First-principles data

Formula  Case  Theory  Remark  Result
a-Si3N4 slab terminated by NH2 (4.3 nm⁻²) and NH (4.3 nm⁻²)  reaction N-H* + MoCl5 → N-MoCl4* + HCl at a full inhibitor layer of acetic acid (bound by AcOH + NH2* → C2H3O2* + NH3; 4.3 per nm²), simulation cell cross-section 1.16 nm²  HSE06-D3(BJ)//r2SCAN+rVV10  not checked against measurements; its edge-sharing tetrahedra may be unusually reactive; one patch of a glass that a learned potential made; the by-product is still bonded; the slab has a lower form  energy of the byproduct-bound intermediate relative to the separated reactants -1.03 eV
O* + NH3* → OH* + NH2* on Si-terminated NbSi2(10-12)  -  rev-vdW-DF2  not checked against measurements; the surface itself rearranges  surface reaction energy ΔE, each adsorbate in its own cell -0.18 eV
hydroxylated α-Al2O3(0001) with 15.3 bridging OH/nm²  reaction O-H* + O-HfCl3* → (O)2HfCl2* + HCl (later ligand exchange; following O-H* + HfCl4 → O-HfCl3* + HCl; the grafted Hf is bonded to one O and two OH of the surface), periodic surface cell, 1.37 nm²  HSE06-D3(BJ)//r2SCAN+rVV10  not checked against measurements  reaction energy to the separated products 2.17 eV; reaction energy to separated products at the most favourable site found 1.83 eV; ΔE_rxn (adsorbed products, before desorption) 1.53 eV; energy needed to release the adsorbed product into the gas phase 0.65 eV
CHCCHCHCC* + O* → CCCHCHCC* + OH* on Mo(110)  -  RPBE//rev-vdW-DF2  not checked against measurements  surface reaction energy ΔE, each adsorbate in its own cell 1.19 eV
amorphous HfO2 with 6.7×10¹⁴ OH/cm²  reaction OH* + HexSH → C6H13S* + H2O (HexSH = hexanethiol), simulation cell cross-section 1.19 nm²  r2SCAN+rVV10  not checked against measurements; one patch of a glass that a learned potential made  ΔE_rxn (separated reactants → adsorbed products) -1.24 eV; overall energy change of reaction from isolated reactants to isolated products -0.37 eV; energy cost of desorbing the volatile by-product 0.87 eV
the reaction AlH2(Me-amd)* → AlH2* + Me-amd* on Al/Co-terminated CoAl(110)  Me-amd: N,N'-dimethylacetamidinate  rev-vdW-DF2  this method puts whole depositions too far uphill  surface reaction energy ΔE, each adsorbate in its own cell 0.75 eV
surface reaction NiHCl* + H* ⟶ NiCl* + H2* on the Al/Ni-terminated NiAl(110) slab  -  rev-vdW-DF2  this method puts whole depositions too far uphill  surface reaction energy ΔE, each adsorbate in its own cell 0.69 eV
the reaction SiF2CH3* → SiFCH3* + F* on Si-terminated tetragonal MoSi2(112)  -  rev-vdW-DF2  not checked against measurements  surface reaction energy ΔE, each adsorbate in its own cell -0.11 eV
dissociation of adsorbed BHOC(CF3)(CHC(CF3)(O)) into adsorbed BOC(CF3)(CHC(CF3)(O)) and an adsorbed H atom on the (0001) surface of Ru  -  r2SCAN+rVV10//rev-vdW-DF2  not checked against measurements  surface reaction energy ΔE, each adsorbate in its own cell -0.06 eV
the reaction CH* + O* → OH* + C* on W(110)  -  r2SCAN+rVV10//rev-vdW-DF2  not checked against measurements  surface reaction energy ΔE, each adsorbate in its own cell 1.42 eV
NH3* + Cl* -> NH2* + HCl* step on the Si-terminated C54-TiSi2(111) slab  -  optB88-vdW//rev-vdW-DF2  not checked against measurements  surface reaction energy ΔE, each adsorbate in its own cell 0.71 eV
otherwise H-saturated Si(001)(2×1)  reaction SiH3* + H* → SiH2* + H2(g) (elimination from an adsorbed fragment; the group's H leaves with the other site's H) at the two atoms of one dimer (Si-SiH3 and Si-H), periodic surface cell, 2.36 nm²  rev-vdW-DF2//r2SCAN+rVV10  not checked against measurements; its electronic state is in doubt; the path's product lies well above the lowest  reaction energy to the separated products 2.64 eV; energy needed to release the adsorbed product into the gas phase 0.04 eV
Al(CH3CH(CH2)CH3)3F(ad) → Al(CH3CH(CH2)CH3)3(ad) + F(ad) on Al3Ta(110) (Al-terminated)  -  optB88-vdW//rev-vdW-DF2  this method puts whole depositions too far uphill  surface reaction energy ΔE, each adsorbate in its own cell 0.74 eV
Ir(111): NCCN* → 2 CN*  -  r2SCAN+rVV10//rev-vdW-DF2  not checked against measurements  surface reaction energy ΔE, each adsorbate in its own cell -0.72 eV
amorphous SiO2 with 4.1 OH per nm²  reaction [C4H10O3P]* + Ru(chd)(CO)3 → [C4H10O3P]Ru(chd)(CO)2* + CO (Ru(chd)(CO)3 = tricarbonyl(1,3-cyclohexadiene)ruthenium) at a full inhibitor layer of butylphosphonic acid (bound by BuPO3H2 + OH* → PC4H10O3* + H2O; 3.4 per nm²), 1.45 nm² cell  HSE06-D3(BJ)//r2SCAN+rVV10  not checked against measurements; one patch of a glass that a learned potential made; the slab has a lower form  ΔE_rxn (separated reactants → adsorbed products) 0.77 eV; overall energy change of reaction from isolated reactants to isolated products 0.97 eV
fluorosilicate glass (SiOF) with 7% F (modelled as Si36F8O68)  reaction Si-O + H2 → Si-H + H-O of one molecule with one Si-O bond, at one 1.62 Å bond picked as typical, with the attacked Si bonded to 4 O, and the leaving O to 2 Si at an angle of 142° to the bond  r2SCAN+rVV10  this method missed its lab check on reaction energies; the glass is a bond-switching model  overall reaction energy from the free gas molecule and guest-free glass to the product (negative if downhill) 1.16 eV
reaction chain-C6* → CCCC* + C2* on Si-terminated tetragonal WSi2(112)  chain-C6: a chain of bare carbon atoms  r2SCAN+rVV10//rev-vdW-DF2  not checked against measurements  surface reaction energy ΔE, each adsorbate in its own cell 1.31 eV
elementary step CCHCHCCHCHC* + * → CCHCHCCHCC* + H* on Rh(211)  -  rev-vdW-DF2  not checked against measurements  surface reaction energy ΔE, each adsorbate in its own cell 0.64 eV
NH2/NH3-terminated AlN(0001), with NH2 on 3/4 and NH3 on 1/4 of the topmost Al atoms  reaction N-H* + HfCp(NMe2)3 → N-Hf(NMe2)3* + CpH (HfCp(NMe2)3 = (cyclopentadienyl)tris(dimethylamido)hafnium), simulation cell cross-section 1.00 nm²  HSE06-D3(BJ)//r2SCAN+rVV10  not checked against measurements; other bonds change too; the polar slab has an unscreened field  overall energy change of reaction from isolated reactants to isolated products 0.54 eV
Co(0001) (clean surface)  reaction MoOF4 → MoF4* + O*, simulation cell cross-section 0.84 nm²  RPBE//r2SCAN+rVV10  not checked against measurements; a structure isn't fully relaxed  ΔE_rxn (separated reactants → adsorbed products) 0.41 eV
Cu2O(100) surface bearing 5.6 bridging OH groups per nm², representing the native oxide of copper  reaction O-H* + Ru(dmpd)2 → O-Ru(dmpd)* + Hdmpd (Ru(dmpd)2 = bis(2,4-dimethylpentadienyl)ruthenium), simulation cell cross-section 1.43 nm²  HSE06-D3(BJ)//r2SCAN+rVV10  not checked against measurements  ΔE_rxn (separated reactants → adsorbed products) -0.23 eV; overall energy change of reaction from isolated reactants to isolated products 0.62 eV; energy cost of desorbing the volatile by-product 0.85 eV
the reaction PtCl2(CO)* → PtCl2* + CO* on Si-terminated PtSi(011) (axes b < a < c)  -  rev-vdW-DF2  this method puts whole depositions too far uphill  surface reaction energy ΔE, each adsorbate in its own cell 0.44 eV
amorphous sp²-bonded BN  reaction B-N + H2 → B-H + H-N of one molecule with one B-N bond, mean over 3 typical bonds  PBE0-D3(BJ) on r2SCAN+rVV10 geometries  the same calculation in r2SCAN+rVV10 missed its lab check on reaction energies; the glass is a bond-switching model; at some sites the attacked bond doesn't fully break  overall reaction energy from the free gas molecule and guest-free glass to the product (negative if downhill) 0.33 eV
reaction Al(N(CH3)2)(iPr-amd)* → Al(N(CH3)2)* + iPr-amd* on Al-terminated θ-CuAl2(001)  iPr-amd: N,N'-diisopropylacetamidinate  r2SCAN+rVV10//rev-vdW-DF2  this method puts whole depositions too far uphill  surface reaction energy ΔE, each adsorbate in its own cell 0.26 eV